Calculated properties

We ran DFT (r2SCAN) on a Zn atom (bonded to 4 O; 3.48 Å from the defect) at an O vacancy holding one H (charge -1; as H on metal; the missing O was bonded to 1 In and 2 Zn; nearest metals Zn at 1.8 Å, In at 2.1 Å, Zn at 2.8 Å, Zn at 2.8 Å and Zn at 3.0 Å) in In-Ga-Zn oxide (amorphous, 1:3:6 metal atomic ratio) (remark: not checked against measurements; a learned potential made the glass; it may ionize in a larger cell; metals trap two of the electrons, and in HSE06 such forms are almost never as stable as charge +1; without the cell's charged background, about 0.2 eV higher per unit of positive charge; with the core hole its sign may differ) and found that its initial-state zinc 1s core-electron binding energy minus its mean value in the film without defects is 0.05 eV and its initial-state chemical shift of the Zn 1s XPS binding energy from the same atom's defect-free value is -0.08 eV.

When the reaction O-H* + RuCpEt(CO)2 → O-RuEt(CO)2* + CpH (RuCpEt(CO)2 = dicarbonyl(cyclopentadienyl)(ethyl)ruthenium) on a-Al2O3 slab with 7.2 surface OH per nm² (surface cell area 1.11 nm², p = 10 Pa) is calculated with transition-state theory on HSE06-D3(BJ)//r2SCAN+rVV10 (remark: r2SCAN+rVV10 missed its lab check on sticking probabilities; a higher saddle may lie on the way; one patch of a glass that a learned potential made; the slab has a lower form), the log10(k_rev/s⁻¹) at 250 °C is 9.5 and the log10 of the reaction probability at 250 °C is -9.3.

When Ti-doped tetragonal HfO2 (P42/nmc) with 12.5% of the cation sites substituted (0% biaxial strain relative to the polar phase's (001) plane, lowest-energy orientation for this phase, one Hf28Ti4O64 SQS cell) is calculated with r2SCAN+rVV10 (remark: the tetragonal cell is distorted, and is tetragonal only on average), the mass density is 9.837 g/cm3 and the effective polar phonon frequency ω_eff is 222 cm-1.

When a C atom (bonded to 3 H and C; 3.7 Å above the adsorbate-free surface's top heavy atom) of intact adsorbed iPrOH on clean NiAl(110) slab (surface coverage 1.08 nm⁻²) is calculated with r2SCAN on r2SCAN+rVV10 geometries (remark: the hole is probably overscreened in this small cell), the final-state Bader charge of C, including the core-hole charge is -1.12 e and the Bader electron gain ΔN of the adsorbate in response to core ionization (overestimates the transferred charge) is 0.30.